Computed values

Q: What does r2SCAN give for the Ba-Pt-Al compound BaPtAl3 (I4mm, No. 107)?
A: The ħω_p (intraband, unscreened) is 4.82 eV, the unscreened plasma energy (minimum over polarisation directions) is 4.20 eV, the lowest plasmon excitation energy is 12.04 eV, the plasmonic figure of merit −ε′/ε″ at 633 nm is 0.74, the solar absorptance at zero transmittance is 35 % and the visible light transmittance of a 10 nm film is 34 %.

Q: What does r2SCAN give for the scandium iron silver carbide Sc2FeAgC (P4/mmm, No. 123)?
A: The largest on-site spin moment (sphere-integrated) is 1.97 Bohr magnetons.

Task: estimate the r2SCAN result for Hf4SiC2As (P-6m2).
Answer: magnitude of e²qQ/h at the As site 16.5 MHz and As NQR frequency ν_NQR (highest line) 8.26 MHz

Q: What does r2SCAN give for AuSbOSe (P21, No. 4)?
A: The average volume per atom is 25.7 Å³/atom.